orthorhombic Mg3Ga5 (space group Cmcm, #63) by r2SCAN → ρ × λ (worst axis) 35.0 ×10⁻¹⁶ Ω m²
monoclinic Au4AlSn (space group C2/m, #12) by r2SCAN → 5p orbital population per Sn atom (occupied states) 2.7, EF-referenced center of mass of the occupied Sn 5p partial DOS -4.20 eV
orthorhombic Cs2HgCl (space group Cmcm, #63) by r2SCAN+rVV10 → width of the hyperbolic region 1.02 eV, mean imaginary part of the interband dielectric function from 800 to 2500 nm 3.2
monoclinic Cu4PtO5 (space group P2/m, #10) by HSE06 → largest absolute integrated magnetization in any Cu atomic sphere 0.69 μB, largest absolute integrated magnetization in any O atomic sphere 0.14 μB
langbeinite-type Rb2Ca2(SO4)3 by r2SCAN → pressure derivative of the band gap 136 meV/GPa, computed dE_g/d ln V -4.64 eV, computed volume deformation potential of the minimum direct band gap -4.61 eV, K 34.2 GPa
kingstonite (Rh3S4) by r2SCAN → ⟨V_Bader⟩(Rh) 14.7 Å^3, ⟨V_Bader⟩(S) 16.9 Å^3
monoclinic Ca5Si2N6 (space group C2/c, #15) by r2SCAN with spin–orbit coupling → bandgap (r2SCAN, SOC included) 2.67 eV
monoclinic Ca8Au2N3 (space group C2/m, #12) by r2SCAN → shear modulus G 14.4 GPa, Young's modulus E 39.3 GPa, ν 0.36, ρ_calc 4.01 g/cm3, K 47.0 GPa, universal anisotropy 8.8